With r²SCAN+rVV10, we obtain for the (001) surface of TlBi2O4Cl [P4/mmm] a semilocal electron affinity χ = E_vac − E_C of 5.19 eV and an ionization potential (semilocal DFT) of 6.89 eV.

With r²SCAN+rVV10, we obtain for the (010) surface of Ga2Al2SeS5 [Pmc21] a semilocal electron affinity χ = E_vac − E_C of 3.94 eV and an ionization potential (semilocal DFT) of 6.57 eV.

With r²SCAN+rVV10, we obtain for the (31-1) facet of RbInO [C2/m] a semilocal electron affinity χ = E_vac − E_C of 1.90 eV and an ionization potential (semilocal DFT) of 2.80 eV.

Calculations on the (0001) facet of hexagonal BN with r²SCAN+rVV10 yield a semilocal electron affinity χ = E_vac − E_C of 1.31 eV and an ionization potential (semilocal DFT) of 6.06 eV. In the lab, BN (cubic, F-43m) shows an electron affinity of -0.3 eV.

Calculations on the (021) facet of PbCu2O2 [C2/c] with r²SCAN+rVV10 yield a semilocal electron affinity χ = E_vac − E_C of 3.59 eV and an ionization potential (semilocal DFT) of 4.35 eV.

With r²SCAN+rVV10, we obtain for the (100) facet of defect chalcopyrite CdIn2Se4 [I-4] a semilocal electron affinity χ = E_vac − E_C of 5.31 eV and an ionization potential (semilocal DFT) of 6.71 eV.

Calculations on the (0001) facet of KPb2(CO3)2F [P6_3/mmc] with r²SCAN+rVV10 yield a semilocal electron affinity χ = E_vac − E_C of 2.16 eV and an ionization potential (semilocal DFT) of 5.82 eV.

With r²SCAN+rVV10, we obtain for the (001) facet of ZnIn2TeS3 [P2/m] a semilocal electron affinity χ = E_vac − E_C of 4.58 eV and an ionization potential (semilocal DFT) of 5.92 eV.

Calculations on the (100) surface of IrSeI [F-43m] with r²SCAN+rVV10 yield a semilocal electron affinity χ = E_vac − E_C of 4.21 eV and an ionization potential (semilocal DFT) of 5.52 eV.

With r²SCAN+rVV10, we obtain for the (001) facet of tetragonal BiOI [P4/nmm] a semilocal electron affinity χ = E_vac − E_C of 4.72 eV and an ionization potential (semilocal DFT) of 6.61 eV.

Calculations on the (110) surface of zinc-blende BeS [F-43m] with r²SCAN yield a semilocal electron affinity χ = E_vac − E_C of 3.13 eV and an ionization potential (semilocal DFT) of 6.70 eV.

Calculations on the (01-1) facet of HgNbO3 [P-1] with r²SCAN+rVV10 yield a semilocal electron affinity χ = E_vac − E_C of 5.33 eV and an ionization potential (semilocal DFT) of 8.00 eV.

Calculations on the (110) facet of chalcopyrite ZnSiP2 with r²SCAN+rVV10 yield a semilocal electron affinity χ = E_vac − E_C of 4.14 eV and an ionization potential (semilocal DFT) of 5.64 eV.

Calculations on the (010) surface of CsInSiO4 [Imm2] with r²SCAN+rVV10 yield a semilocal electron affinity χ = E_vac − E_C of 3.86 eV and an ionization potential (semilocal DFT) of 7.11 eV.

With r²SCAN+rVV10, we obtain for the (010) surface of TlCl [Cmcm] a semilocal electron affinity χ = E_vac − E_C of 2.83 eV and an ionization potential (semilocal DFT) of 5.40 eV.

Calculations on the (100) facet of TaOI2 [C2/m] with r²SCAN+rVV10 yield a semilocal electron affinity χ = E_vac − E_C of 4.02 eV and an ionization potential (semilocal DFT) of 5.12 eV.

Calculations on the (110) facet of AgCuAl2Te4 [I-4] with r²SCAN+rVV10 yield a semilocal electron affinity χ = E_vac − E_C of 3.37 eV and an ionization potential (semilocal DFT) of 5.16 eV.

Calculations on the (0001) facet of MgGa2Se4 [P-3m1] with r²SCAN+rVV10 yield a semilocal electron affinity χ = E_vac − E_C of 4.42 eV and an ionization potential (semilocal DFT) of 5.32 eV.

With r²SCAN+rVV10, we obtain for the (0001) facet of GaS [R-3m] a semilocal electron affinity χ = E_vac − E_C of 3.83 eV and an ionization potential (semilocal DFT) of 5.61 eV. In experiments on GaS (P63/mmc), the ionisation energy is 6.5 eV.

With r²SCAN+rVV10, we obtain for the (011) surface of monazite-type LaAsO4 [P21/c] a semilocal electron affinity χ = E_vac − E_C of 2.51 eV and an ionization potential (semilocal DFT) of 7.64 eV.

With r²SCAN+rVV10, we obtain for the (010) facet of GaAlS3 [Cmc2_1] a semilocal electron affinity χ = E_vac − E_C of 3.78 eV and an ionization potential (semilocal DFT) of 6.58 eV.

With r²SCAN+rVV10, we obtain for the (110) surface of chalcopyrite CuAlSe2 [I-42d] a semilocal electron affinity χ = E_vac − E_C of 3.82 eV and an ionization potential (semilocal DFT) of 5.34 eV.

With r²SCAN+rVV10, we obtain for the (101) surface of beta-Cu2HgI4 [I-42m] a semilocal electron affinity χ = E_vac − E_C of 4.31 eV and an ionization potential (semilocal DFT) of 5.27 eV.

With r²SCAN+rVV10, we obtain for the (011) facet of K2Pt(NO2)3Cl3 [P2_1/m] a semilocal electron affinity χ = E_vac − E_C of 3.84 eV and an ionization potential (semilocal DFT) of 6.95 eV.